compound & case & method & remark & result \\
\hline
α-quartz SiO2(0001), initially bare and closed by siloxane bridges, with 7.0 HCl per nm² added & recoil ejection of HCl from the surface, kick along the outward normal to the group HCl as a whole, which has no covalent bonds to the surface and whose Cl is outermost, 1.44 nm² cell at 0 K, one trajectory after a recoil of 0.1972 eV & r2SCAN molecular dynamics & may be off, as the trajectory didn't conserve energy well & potential energy gain after 49.3 fs 0.00 eV; potential energy gain after 100.3 fs 0.02 eV; potential energy gain after 157.3 fs 0.04 eV; potential energy gain after 226.3 fs 0.05 eV; potential energy gain after 314.8 fs 0.05 eV; potential energy gain after 403.3 fs 0.05 eV \\
bare monoclinic HfO2(-111) & I atom (bonded to Hf of the surface; accepting an H bond from O) of reacted HI (split into I (on Hf) and H (on O)), coverage 0.76 per nm² & PBEsol ΔSCF on r2SCAN+rVV10 geometries & its lab check passed, but had no case like this; other products may be lower & BE(I 3d5/2) relative to E_vac of the surface prior to adsorption (single-line experimental calibration) 624.23 eV \\